DFT results

- α-cristobalite SiO2(101) with 4.9 single silanols per nm², band of the antisymmetric Hf-O stretch of OH bonded to Hf (mixed with the bend of OH bonded to Hf; one mode per cell) at the reacting site before the step O-Hf(C5H5)(OH)2* + H2O → O-Hf(OH)3* + CpH (earlier: HfCp(NMe2)3 binds at O-H and loses NMe2 as HNMe2, then H2O replaces the grafted group's NMe2 with OH, releasing HNMe2 (twice)), 1.6 nm² cell: r2SCAN+rVV10 mean length of the bonds involved in the stretch 1.972 Å, Cartesian harmonic force constant k coupling the two atoms along their bond 18.6 eV/Å², weight of the assigned motion in the band 52 %